Relaxed structures from a DFT study of the reaction O-H* + O-Sn(iPr)(NMe2)2* → (O)2Sn(iPr)(NMe2)* + HNMe2 (later ligand exchange; following O-H* + Sn(iPr)(NMe2)3 → O-Sn(iPr)(NMe2)2* + HNMe2; the grafted Sn is bonded to one O of the surface) on hydroxylated rutile SnO2(110), with 4.7 terminal OH and 4.7 bridging OH per nm²

They can include metastable forms and reference structures, such as a clean host or a free molecule. Learned potentials proposed many of the starting structures, and made any amorphous part.

A slab (C5H35NO108Sn49), relaxed in r2SCAN+rVV10 with the first 90 atoms held:
198
Lattice="11.7086 0 0 4.0184 10.9974 0 0 0 32.5" pbc="T T F"
H 0.828 0.143 6.003
H 3.453 1.976 6.006
H 6.062 3.806 6
H 8.692 5.643 6.003
H 11.317 7.475 6.007
H 13.927 9.304 6.001
O 2.922 1.295 6.444
O 5.537 3.125 6.444
O 8.164 4.962 6.444
O 10.786 6.794 6.445
O 13.402 8.622 6.445
O 4.319 10.459 6.444
H 6.565 1.755 6.693
H 9.187 3.588 6.692
H 11.807 5.422 6.694
H 2.718 7.256 6.695
H 5.341 9.089 6.694
H 7.963 10.921 6.693
O 7.095 1.01 7.107
O 9.716 2.843 7.107
O 12.337 4.676 7.109
O 3.249 6.51 7.108
O 5.871 8.343 7.108
O 8.492 10.176 7.108
O 9.669 0.12 8.24
O 12.29 1.953 8.241
O 3.202 3.786 8.242
O 5.824 5.618 8.24
O 8.445 7.452 8.241
O 11.066 9.284 8.242
Sn 2.659 1.777 8.392
Sn 5.279 3.61 8.392
Sn 7.901 5.443 8.391
Sn 10.522 7.275 8.392
Sn 13.143 9.109 8.392
Sn 4.056 10.942 8.392
Sn 8.5 1.793 8.464
Sn 11.122 3.626 8.466
Sn 2.034 5.459 8.466
Sn 4.655 7.292 8.465
Sn 7.277 9.125 8.466
Sn 9.898 10.958 8.466
O 4.719 1.633 8.638
O 7.339 3.466 8.635
O 9.961 5.299 8.638
O 12.582 7.132 8.638
O 3.494 8.965 8.635
O 6.116 10.798 8.637
O 7.262 0.776 9.745
O 9.883 2.609 9.745
O 12.504 4.442 9.746
O 3.417 6.274 9.746
O 6.038 8.107 9.745
O 8.659 9.94 9.746
O 11.658 0.071 10.449
O 5.192 3.738 10.449
O 7.813 5.57 10.449
O 2.571 1.904 10.45
O 10.434 7.403 10.45
O 13.056 9.236 10.45
Sn 1.314 0.911 11.747
O 5.114 1.058 11.712
Sn 3.936 2.744 11.747
O 7.735 2.891 11.712
Sn 6.556 4.577 11.747
O 10.356 4.724 11.713
Sn 9.178 6.41 11.747
O 12.977 6.557 11.713
Sn 11.799 8.243 11.747
O 3.89 8.39 11.713
Sn 14.42 10.076 11.748
O 6.511 10.223 11.714
Sn 7.173 0.904 11.802
Sn 9.794 2.737 11.802
Sn 12.415 4.57 11.802
Sn 3.328 6.403 11.802
Sn 5.949 8.236 11.802
Sn 8.57 10.069 11.802
O 9.226 0.759 11.857
O 11.847 2.592 11.857
O 2.76 4.425 11.858
O 5.381 6.258 11.858
O 8.002 8.091 11.858
O 10.623 9.924 11.857
O 2.657 1.782 13.054
O 5.278 3.615 13.054
O 7.899 5.448 13.054
O 10.52 7.28 13.054
O 13.141 9.114 13.054
O 4.054 10.947 13.054
O 7.13 0.968 13.843
O 9.742 2.812 13.844
O 12.366 4.646 13.848
O 5.902 8.297 13.85
O 8.525 10.132 13.846
O 3.277 6.479 13.851
O 12.26 1.997 15.039
O 3.177 3.837 15.035
Sn 5.848 0.011 15.149
Sn 11.702 0.02 15.104
O 9.648 0.166 15.056
Sn 8.467 1.846 15.144
Sn 2.61 1.854 15.096
Sn 5.223 3.679 15.117
Sn 11.089 3.678 15.148
Sn 7.846 5.513 15.099
O 5.792 5.659 15.064
Sn 10.47 7.35 15.098
O 8.414 7.491 15.053
Sn 13.099 9.182 15.096
O 11.044 9.328 15.052
O 4.672 1.693 15.173
O 7.282 3.529 15.193
O 9.906 5.363 15.193
Sn 13.712 5.514 15.161
O 12.529 7.197 15.19
Sn 4.621 7.343 15.158
O 3.449 9.032 15.19
Sn 7.241 9.176 15.15
O 6.068 10.859 15.179
O 7.209 0.864 16.442
O 9.82 2.694 16.444
O 12.449 4.515 16.448
O 8.611 10.007 16.446
O 3.361 6.37 16.466
O 5.98 8.193 16.461
O 2.534 1.974 17.124
O 13.039 9.289 17.149
O 11.645 0.131 17.169
O 5.115 3.78 17.187
O 7.749 5.628 17.161
O 10.375 7.473 17.153
O 5.073 1.109 18.293
O 7.678 2.955 18.291
O 10.302 4.789 18.278
O 12.912 6.61 18.256
O 3.856 8.458 18.335
O 6.506 10.286 18.314
Sn 1.314 0.987 18.449
Sn 6.495 4.618 18.437
Sn 9.14 6.447 18.422
Sn 11.776 8.284 18.419
Sn 14.391 10.134 18.429
Sn 7.131 0.975 18.495
Sn 3.86 2.756 18.506
Sn 9.738 2.815 18.497
Sn 12.374 4.625 18.502
Sn 3.272 6.478 18.533
Sn 5.9 8.31 18.515
Sn 8.559 10.133 18.496
O 9.206 0.806 18.649
O 11.787 2.637 18.633
O 10.64 9.962 18.574
O 2.733 4.485 18.652
O 5.352 6.306 18.687
O 7.967 8.104 18.684
O 2.604 1.795 19.768
O 5.311 3.566 19.832
O 7.923 5.401 19.805
O 10.544 7.24 19.796
O 13.172 9.074 19.789
O 4.079 10.902 19.807
H 5.842 2.815 20.219
H 8.453 4.645 20.196
H 11.079 6.486 20.184
H 13.697 8.313 20.195
H 4.597 10.123 20.161
O 6.879 1.372 20.472
O 9.479 3.263 20.47
O 12.086 5.092 20.464
O 2.897 6.906 20.474
O 5.668 8.815 20.488
O 8.638 10.245 20.5
H 6.332 0.647 20.815
H 13.985 6.239 20.807
H 8.918 2.581 20.867
H 11.503 4.422 20.851
H 2.514 1.013 21.171
Sn 7.184 9.481 21.52
N 2.518 0.511 22.113
H 7.287 6.374 22.083
H 0.431 0.215 22.151
H 4.53 1.072 22.337
H 9.606 7.625 22.284
C 1.206 0.668 22.765
C 3.593 1.171 22.883
H 0.979 1.73 22.884
H 3.363 2.233 22.999
C 6.979 6.877 23.002
H 5.895 6.996 22.958
C 9.227 8.052 23.215
C 7.709 8.204 23.182
H 9.74 9.004 23.368
H 1.224 0.196 23.749
H 7.22 6.214 23.84
H 3.686 0.714 23.87
H 9.509 7.38 24.031
H 7.357 8.714 24.085

A slab (C5H35NO108Sn49), relaxed in r2SCAN+rVV10 with the first 90 atoms held:
198
Lattice="11.7086 0 0 4.0184 10.9974 0 0 0 32.5" pbc="T T F"
H 0.828 0.143 6.003
H 3.453 1.976 6.006
H 6.062 3.806 6
H 8.692 5.643 6.003
H 11.317 7.475 6.007
H 13.927 9.304 6.001
O 2.922 1.295 6.444
O 5.537 3.125 6.444
O 8.164 4.962 6.444
O 10.786 6.794 6.445
O 13.402 8.622 6.445
O 4.319 10.459 6.444
H 6.565 1.755 6.693
H 9.187 3.588 6.692
H 11.807 5.422 6.694
H 2.718 7.256 6.695
H 5.341 9.089 6.694
H 7.963 10.921 6.693
O 7.095 1.01 7.107
O 9.716 2.843 7.107
O 12.337 4.676 7.109
O 3.249 6.51 7.108
O 5.871 8.343 7.108
O 8.492 10.176 7.108
O 9.669 0.12 8.24
O 12.29 1.953 8.241
O 3.202 3.786 8.242
O 5.824 5.618 8.24
O 8.445 7.452 8.241
O 11.066 9.284 8.242
Sn 2.659 1.777 8.392
Sn 5.279 3.61 8.392
Sn 7.901 5.443 8.391
Sn 10.522 7.275 8.392
Sn 13.143 9.109 8.392
Sn 4.056 10.942 8.392
Sn 8.5 1.793 8.464
Sn 11.122 3.626 8.466
Sn 2.034 5.459 8.466
Sn 4.655 7.292 8.465
Sn 7.277 9.125 8.466
Sn 9.898 10.958 8.466
O 4.719 1.633 8.638
O 7.339 3.466 8.635
O 9.961 5.299 8.638
O 12.582 7.132 8.638
O 3.494 8.965 8.635
O 6.116 10.798 8.637
O 7.262 0.776 9.745
O 9.883 2.609 9.745
O 12.504 4.442 9.746
O 3.417 6.274 9.746
O 6.038 8.107 9.745
O 8.659 9.94 9.746
O 11.658 0.071 10.449
O 5.192 3.738 10.449
O 7.813 5.57 10.449
O 2.571 1.904 10.45
O 10.434 7.403 10.45
O 13.056 9.236 10.45
Sn 1.314 0.911 11.747
O 5.114 1.058 11.712
Sn 3.936 2.744 11.747
O 7.735 2.891 11.712
Sn 6.556 4.577 11.747
O 10.356 4.724 11.713
Sn 9.178 6.41 11.747
O 12.977 6.557 11.713
Sn 11.799 8.243 11.747
O 3.89 8.39 11.713
Sn 14.42 10.076 11.748
O 6.511 10.223 11.714
Sn 7.173 0.904 11.802
Sn 9.794 2.737 11.802
Sn 12.415 4.57 11.802
Sn 3.328 6.403 11.802
Sn 5.949 8.236 11.802
Sn 8.57 10.069 11.802
O 9.226 0.759 11.857
O 11.847 2.592 11.857
O 2.76 4.425 11.858
O 5.381 6.258 11.858
O 8.002 8.091 11.858
O 10.623 9.924 11.857
O 2.657 1.782 13.054
O 5.278 3.615 13.054
O 7.899 5.448 13.054
O 10.52 7.28 13.054
O 13.141 9.114 13.054
O 4.054 10.947 13.054
O 7.116 0.984 13.846
O 9.742 2.817 13.847
O 12.361 4.633 13.847
O 3.28 6.469 13.843
O 5.908 8.309 13.846
O 8.514 10.148 13.848
O 9.638 0.168 15.027
O 3.174 3.829 15.041
O 5.797 5.666 15.04
O 11.034 9.332 15.027
Sn 11.686 0.017 15.109
Sn 8.464 1.846 15.148
Sn 2.605 1.85 15.097
O 12.26 1.995 15.057
Sn 5.227 3.687 15.097
Sn 7.851 5.523 15.099
Sn 13.703 5.507 15.142
Sn 4.624 7.349 15.137
Sn 10.478 7.356 15.114
O 8.424 7.5 15.056
Sn 13.089 9.185 15.1
Sn 5.845 0.014 15.153
O 4.665 1.701 15.196
O 7.286 3.536 15.2
Sn 11.086 3.68 15.162
O 9.909 5.369 15.202
O 12.534 7.192 15.176
O 3.446 9.026 15.175
Sn 7.244 9.179 15.156
O 6.058 10.861 15.202
O 9.827 2.682 16.445
O 3.374 6.34 16.431
O 7.207 0.855 16.45
O 12.458 4.52 16.46
O 5.994 8.165 16.451
O 8.604 10.022 16.453
O 12.999 9.302 17.131
O 11.579 0.122 17.169
O 2.515 1.985 17.153
O 5.128 3.833 17.156
O 7.749 5.666 17.16
O 10.421 7.496 17.179
O 10.294 4.786 18.241
O 3.866 8.442 18.249
O 5.06 1.133 18.272
O 7.677 2.959 18.263
O 12.942 6.605 18.301
O 6.455 10.287 18.265
Sn 1.263 0.959 18.413
Sn 3.896 2.797 18.434
Sn 6.526 4.627 18.426
Sn 9.162 6.473 18.427
Sn 7.127 0.974 18.508
Sn 9.739 2.813 18.497
Sn 12.36 4.641 18.526
Sn 3.268 6.477 18.457
Sn 5.907 8.313 18.503
Sn 11.802 8.32 18.51
Sn 14.346 10.096 18.479
Sn 8.519 10.151 18.508
O 11.813 2.632 18.648
O 9.195 0.823 18.662
O 2.744 4.479 18.688
O 5.336 6.291 18.749
O 7.976 8.138 18.665
O 10.577 9.981 18.672
O 2.671 1.747 19.785
O 5.318 3.565 19.791
O 7.928 5.417 19.795
O 10.544 7.228 19.813
O 13.204 9.046 19.771
O 4.091 10.918 19.796
H 3.201 0.999 20.193
H 5.852 2.805 20.185
H 8.464 4.666 20.192
H 11.066 6.468 20.218
H 4.629 10.193 20.206
H 14.093 7.76 20.392
O 6.855 1.474 20.462
O 9.475 3.301 20.453
O 12.004 5.058 20.466
O 3.022 6.979 20.484
O 5.666 8.723 20.483
O 8.229 10.619 20.462
H 11.396 4.39 20.817
H 6.332 0.787 20.898
H 8.94 2.617 20.882
H 7.664 9.94 20.858
H 6.041 5.266 21.555
Sn 4.652 7.507 21.655
H 3.622 4.547 21.755
C 5.424 5.629 22.378
H 14.821 10.599 22.374
H 4.875 10.466 22.497
C 4.267 4.667 22.627
H 4.67 3.681 22.88
C 3.934 10.16 22.957
H 13.43 8.604 23.134
N 3.854 8.714 23.054
H 7.14 6.508 23.41
H 3.648 4.993 23.467
C 6.284 5.862 23.614
H 14.29 7.176 23.731
C 14.326 8.267 23.677
H 6.671 4.902 23.971
H 3.901 10.595 23.964
H 5.709 6.309 24.428
H 14.263 8.652 24.703
